First-principles data

[vdW-DF-cx] tetragonal Ba2TiNbO6 (space group #123), +2% strain applied along the [100] axis: volume = 13.4 Å³/atom